Simulation summary

compound; symmetry; case; theory; remark; result
non-crystalline In–Ga–Zn oxide with [In]:[Ga]:[Zn] = 1:1:4; -; "Ga atom (neighbours O at 1.83, 1.89, 2.01 and 2.16 Å; H at 1.58 Å; nearest metal In at 2.90 Å; 1.58 Å from the defect) at an O vacancy holding one H (charge +1; as H on metal; the missing O was bonded to 1 Ga and 3 Zn; nearest metals Ga at 1.7 Å, Zn at 1.9 Å, Zn at 2.5 Å, Zn at 2.6 Å and Zn at 3.2 Å)"; LAK ΔSCF on r2SCAN geometries; "not checked against measurements; a learned potential made the glass; includes a lasting rearrangement of the glass; without the cell's charged background, about 0.2 eV higher per unit of positive charge"; Ga 2p XPS binding energy shift vs. the mean over Ga atoms in the defect-free film 0.21 eV
gas-phase reaction AlMe3(py) → AlMe3 + pyridine; -; py: pyridine; PBE0-D3(BJ); -; "Al-N bond distance to the departing ligand in the reactant complex 2.057 Å; Σ(Wiberg-Mayer bond orders) to the leaving ligand 0.41; k_rel (relaxed force constant) of the bond undergoing dissociation 107 N/m; q_Bader(leaving ligand) in the reactant 0.01 e; electronic dissociation energy with fragments kept at their geometries in the reactant 140 kJ mol⁻¹"
zircon-type HfSiO4; -; yttrium-on-hafnium substitution, charge -1, atom: O with 1 Si at 1.60 Å, 1 Hf at 2.17 Å and 1 Y at 2.22 Å, 2.2 Å from the defect; r²SCAN; -; "ground-state q_Bader(O) -1.51 e; Bader charge difference Δq of O (defective minus pristine crystal) -0.03 e"
gas-phase reaction SnBr4 + NH3 → SnBr3(NH2) + HBr; -; -; transition-state theory on ωB97M-V//PBE0-D3(BJ); "not checked against measurements; the saddle lies below the separated products; the barrier from the reactants' complex may be much higher"; "log10(k′/s⁻¹), with k′ the pseudo-first-order rate constant at 100 Pa co-reactant and 200 °C -5.0; log10(k′/s⁻¹), with k′ the pseudo-first-order rate constant at 100 Pa co-reactant and 300 °C -3.6; log10(k′/s⁻¹), with k′ the pseudo-first-order rate constant at 100 Pa co-reactant and 400 °C -2.5"
amorphous indium-zinc oxide (1:1 In:Zn); -; "O atom (bonded to 2 In and 3 Zn; 3.18 Å from the defect) at an O vacancy holding one H (charge -1; as H on metal; the missing O was bonded to 2 In and 1 Zn; nearest metals In at 1.6 Å, In at 1.8 Å, Zn at 2.3 Å, In at 3.2 Å and In at 3.3 Å)"; LAK on r2SCAN geometries; "such values missed their lab check; a learned potential made the glass; the structure isn't a minimum in HSE06; it may ionize in a larger cell; metals trap two of the electrons, and in HSE06 such forms are almost never as stable as charge +1"; ¹⁷O quadrupolar coupling constant C_Q -1.87 MHz
reaction Al(N(CH3)2)(iPr-amd)* → Al(N(CH3)2)* + iPr-amd* on Al/Co-terminated CoAl(110); -; iPr-amd: N,N'-diisopropylacetamidinate; RPBE//rev-vdW-DF2; this method puts whole depositions too far uphill; reaction energy for separately adsorbed reactants and products 0.92 eV
α-cristobalite SiO2(101) with 4.9 single silanols per nm²; -; "etch step (*O)2SiF2 + H2O(g) → (*O)SiF2(OH) + *OH (H2O breaking the Si-O back bond; once the site has reacted with 1 HF), 1.63 nm² cell"; ωB97M-V//r2SCAN+rVV10; "r2SCAN+rVV10 missed its lab check on barriers; a higher saddle may lie on the way"; "activation energy from the adsorbed state 1.43 eV; apparent activation barrier relative to the separated reactants 0.77 eV; activation energy of the reverse reaction 0.93 eV"
clean Si0.25Ge0.75(001)-2×1; -; band of the Si-H stretch of SiH3 bonded to Si (one mode per cell) at the reacting site after the step SiH4(g) → SiH3* + H* (at the two atoms of one dimer (bare Si and bare Si)), 2.5 nm² cell; rev-vdW-DF2; the product may have lower forms; avg. bond length (stretching bonds) 1.498 Å
clean α-Al2O3(0001); -; "surface Al atom (bonded to 3 O, and to F of the adsorbate; 0.6 Å above the adsorbate-free surface's top heavy atom) beside intact adsorbed WF6, coverage 0.73 per nm²"; HSE06 ΔSCF on r2SCAN+rVV10 geometries; "its lab check passed, but had no case like this; partly dissociated, with a bond stretched by over 18%; at best metastable, as a reacted form is lower; a bond of the surface opens"; Al 2p3/2 CLS relative to the substrate component 0.86 eV
WAl5; P6322, #182; randomly placed W atoms on Al sites, 6.2 per 100 lattice sites, or 8% of the Al sites, atoms at rest, averaged over directions; r2SCAN + Kubo-Greenwood on PBEsol geometries; not checked against measurements; "residual resistivity ρ0 241 μΩ·cm; residual resistivity per unit defect concentration 39 μΩ cm per % of sites"
ZrN; Fm-3m, #225; nickel diffusion via vacancies, on Zr's site, paired with a vacancy of Zr; RPBE on r2SCAN geometries; not checked against measurements; binding energy of the solute–vacancy pair (positive values mean binding) 0.02 eV
interstitial O near the interface of amorphous Al2O3 on amorphous InGaZnO4; -; 3.9 Å into the amorphous InGaZnO4 from interface 1, bonded to 1 Ga + 2 O at charge +2, bonded to 1 Ga + 2 In at charge -2; TASK; "one site in one model; its depth differs with its charge; the same calculation in HSE06 missed its lab check"; "defect effective U parameter centered on charge state +1 0.69 eV; defect effective U parameter centered on charge state 0 0.54 eV"